First-principles data

formula, symmetry, case, functional, remark, result
Mg3IrZn8, P3m1, -, HSE, -, density of electronic states g(E) within roughly 0.4 eV on either side of the Fermi level 0.231 states/eV per atom
intermetallic Mn2Al, Fmmm, -, DFT-LDA, -, density of electronic states g(E) within roughly 0.4 eV on either side of the Fermi level 0.834 states/eV per atom
SrMg5Y4, P4/mmm, "Lu substituting for Y (next to 8 Mg and 6 Y), 1 in 16", r2SCAN+SOC, -, density of electronic states g(E) within roughly 0.4 eV on either side of the Fermi level 0.931 states/eV per atom
Pd7Te (palladium telluride), Fm-3m, "substitutional platinum on the palladium site (next to 10 Pd and 2 Te), 14.3% Pt doping", HSE, -, density of electronic states g(E) within roughly 0.4 eV on either side of the Fermi level 0.802 states/eV per atom
TiAlTa2C4 (titanium aluminum tantalum carbide), P2/m, "neutral antisite tantalum on the titanium sublattice, 32 atoms per supercell", HSE, -, density of electronic states g(E) within roughly 0.4 eV on either side of the Fermi level 0.195 states/eV per atom
Ta5Cu, P-1, -, HSE, -, density of electronic states g(E) within roughly 0.4 eV on either side of the Fermi level 0.679 states/eV per atom
HfMoSn2Se8 (hafnium molybdenum tin selenide), -, sheet, GGA-PBEsol, -, density of electronic states g(E) within roughly 0.4 eV on either side of the Fermi level 0.463 states/eV per atom
Ru2NiB2 (ruthenium nickel boride), P4/mbm, "neutral ruthenium vacancy, 40 atoms per supercell", r²SCAN, -, density of electronic states g(E) within roughly 0.4 eV on either side of the Fermi level 0.604 states/eV per atom
Hf5ZrFe8In2, C2/m, -, GGA-PBEsol, -, density of electronic states g(E) within roughly 0.4 eV on either side of the Fermi level 1.061 states/eV per atom; Hf3Fe4In–Zr3Fe4In mixing energy (R-3m endmembers as reference) 5.015 meV/atom
K3Sb2 (potassium antimonide), C2/c, -, HSE, -, density of electronic states g(E) within roughly 0.4 eV on either side of the Fermi level 0.604 states/eV per atom
ZrTiSi (zirconium titanium silicide), P31m, "substitutional gallium on the silicon site (next to 6 Ti and 3 Zr), 1-in-9 replacement", SG4, -, density of electronic states g(E) within roughly 0.4 eV on either side of the Fermi level 0.849 states/eV per atom
NbW2MoB4 (niobium tungsten molybdenum boride), Amm2, "neutral boron vacancy (site 3 of 3), 24 atoms per supercell", r²SCAN, "doubtful: the average over energy may be far from the value at the Fermi level itself, and can even change the other way", density of electronic states g(E) within roughly 0.4 eV on either side of the Fermi level 0.374 states/eV per atom
In3Se4 (indium selenide), R-3m, "substitutional zirconium on the indium site (3-fold site), 1-in-12 replacement", optB86b-vdW, -, density of electronic states g(E) within roughly 0.4 eV on either side of the Fermi level 0.271 states/eV per atom
LaPtPd4, Cmmm, -, GGA-PBEsol, -, density of electronic states g(E) within roughly 0.4 eV on either side of the Fermi level 0.718 states/eV per atom; G_Hill 61.85 GPa; Young's modulus (Voigt–Reuss–Hill average) 164.4 GPa; Poisson's ratio (Voigt–Reuss–Hill average) 0.329; polycrystalline longitudinal elastic wave velocity vl 4.556 km/s; transverse elastic wave velocity in the polycrystal 2.300 km/s
C14 TaCo2, P63/mmc, -, HSE12s, "doubtful: the run may have ended in a false, metastable or unconverged electronic or spin state", density of electronic states g(E) within roughly 0.4 eV on either side of the Fermi level 0.368 states/eV per atom; spin polarisation near the Fermi level 21.95 %; largest local spin magnetic moment μ_spin 2.327 μ_B
intermetallic BaPtIn3, P4/nmm, "neutral indium vacancy (next to 4 Pt), 30 atoms per supercell", GGA-PBEsol, -, density of electronic states g(E) within roughly 0.4 eV on either side of the Fermi level 0.491 states/eV per atom
intermetallic Mg3Zn2Sn, P4/mmm, "neutral antisite magnesium on the tin sublattice, 54 atoms per supercell", r2SCAN+rVV10, -, density of electronic states g(E) within roughly 0.4 eV on either side of the Fermi level 0.326 states/eV per atom
Ni5Si2 (nickel silicide), Cccm, -, HSE03, -, density of electronic states g(E) within roughly 0.4 eV on either side of the Fermi level 0.360 states/eV per atom
Hf2Nb4CN5, P3m1, "neutral hafnium vacancy (next to 6 N), 48 atoms per supercell", HSE, -, density of electronic states g(E) within roughly 0.4 eV on either side of the Fermi level 0.172 states/eV per atom
Nb4GeC2Sb, P-6m2, -, LDA+SOC, -, density of electronic states g(E) within roughly 0.4 eV on either side of the Fermi level 0.464 states/eV per atom
intermetallic Mn3FeIr12, Im-3m, -, DFT-LDA, -, "density of electronic states g(E) within roughly 0.4 eV on either side of the Fermi level 1.103 states/eV per atom; spin polarisation near the Fermi level 10.35 %; largest local spin magnetic moment μ_spin 2.080 μ_B; magnetocrystalline anisotropy energy (MAE, easy axis positive) 0.000 meV/atom; MAE per unit volume (positive for easy-axis anisotropy) 0.000 MJ/m³; μ_orb of the most magnetic element 0.139 μ_B"
intermetallic CuPd7Ag10, Cm, middle one of the dopant pairs, GGA-PBEsol, -, density of electronic states g(E) within roughly 0.4 eV on either side of the Fermi level 0.409 states/eV per atom
Ni3Sn-type Ti3In, -, "substitutional sodium on the titanium site, 5.56% Na doping", GGA-PBEsol, -, density of electronic states g(E) within roughly 0.4 eV on either side of the Fermi level 1.270 states/eV per atom
intermetallic Ba6Ag5Ga, C2/m, "neutral silver vacancy (site 3 of 3), 24 atoms per supercell", HSE, -, density of electronic states g(E) within roughly 0.4 eV on either side of the Fermi level 0.711 states/eV per atom
intermetallic Ti3Nb2Al2, R-3m, -, HSE, -, density of electronic states g(E) within roughly 0.4 eV on either side of the Fermi level 0.787 states/eV per atom
intermetallic Au5Ag2Zn5, C2/m, "substitutional cobalt on the gold site (next to 4 Ag, 2 Au and 6 Zn), 1-in-15 replacement", HSE, doubtful, density of electronic states g(E) within roughly 0.4 eV on either side of the Fermi level 0.250 states/eV per atom
La2Rh4InSn3, P-4m2, -, r²SCAN, -, density of electronic states g(E) within roughly 0.4 eV on either side of the Fermi level 0.646 states/eV per atom
intermetallic Co2Al5, P63/mmc, "substitutional iron on the cobalt site (6-fold site), 1-in-8 replacement", HSE, -, density of electronic states g(E) within roughly 0.4 eV on either side of the Fermi level 0.248 states/eV per atom
intermetallic NpAl3, Pm-3m, "substitutional niobium on the neptunium site, 1-in-8 replacement", DFT-LDA, not the ground state, density of electronic states g(E) within roughly 0.4 eV on either side of the Fermi level 1.480 states/eV per atom; spin polarisation near the Fermi level 63.02 %; total spin magnetic moment of the cell 26.65 μ_B; largest local spin magnetic moment μ_spin 3.278 μ_B
intermetallic Zr2Nb, P4/nmm, "neutral antisite zirconium on the niobium sublattice, 24 atoms per supercell", GGA-PBEsol, -, density of electronic states g(E) within roughly 0.4 eV on either side of the Fermi level 1.465 states/eV per atom
intermetallic MgAg5Ga6, C2/m, "neutral antisite magnesium on the gallium sublattice (site 2 of 2), 36 atoms per supercell", HSE, -, density of electronic states g(E) within roughly 0.4 eV on either side of the Fermi level 0.287 states/eV per atom
intermetallic LaMo23Ir8, I-4m2, -, vdW-DF-cx, doubtful: the cell's symmetry or starting geometry may have kept it from a lower structure, density of electronic states g(E) within roughly 0.4 eV on either side of the Fermi level 1.131 states/eV per atom